Task: estimate the MACE-MPA-0 (machine-learned potential) result for Al3CuSc2 (space group No. 8) (remark: without LO-TO splitting).
Answer: highest zone-center phonon frequency 351 cm⁻¹